Crystal & Symmetry & Theory & Cell parameter a [angstrom] & b [angstrom] & Theoretical density [g/cm³] & Mean nearest-neighbour distance [angstrom] \\
\hline
C$_{5}$H$_{4}$N$_{2}$O$_{3}$Te$_{2}$ & P$\bar{1}$, No. 2 & rVV10 & 6.350 & 8.196 & 3.051 & 1.290 \\